Computed values

tetragonal Hf2NbGe2 (hafnium niobium germanide) in P4/mbm, (221) face / DFT (r2SCAN) / WF 4.08 eV